First-principles data

Crystal & System & Functional & Remark & Result \\
\hline
Si$_2$H$_6$(ads) → SiH$_3$SiH$_2$(ads) + H(ads) on Mo(110) at an O precoverage of 8.0 nm⁻² & simulation cell of 1.12 nm² in the surface plane & rev-vdW-DF2 & this method missed its lab check on clean surfaces' barriers; the layer rearranges into a higher form than its reference, and a lower one may exist; an adsorbate has partly split; an adsorbed state may be short-lived; it may split as it lands & reaction barrier measured from the adsorbed reactant 0.03 eV \\
the reaction H2O* → OH* + H* on Ru(10-15) & - & r²SCAN+rVV10//rev-vdW-DF2 & the same calculation in rev-vdW-DF2 missed its lab check & reaction barrier measured from the adsorbed reactant 0.54 eV; apparent activation energy relative to the gas-phase reactant -0.46 eV \\
the reaction Al(CH3)Cl2* → AlCl2* + CH3* on Rh(111) & - & rev-vdW-DF2 & this method missed its lab check & reaction barrier measured from the adsorbed reactant 0.07 eV; apparent activation energy relative to the gas-phase reactant -1.99 eV \\
decomposition of surface-bound CH$_3$CO to surface-bound CH$_2$CO and H on Ir(111) with 7.8 coadsorbed CO per nm² & simulation cell of 1.03 nm² in the surface plane & rev-vdW-DF2 & this method missed its lab check on clean surfaces' barriers; the layer rearranges into a higher form than its reference, and a lower one may exist & reaction barrier measured from the adsorbed reactant 1.28 eV; E$_{TS}$ − E(separately adsorbed products) 0.66 eV; coverage-induced shift of the transition-state energy from its clean-surface value, both relative to the gas phase 0.77 eV \\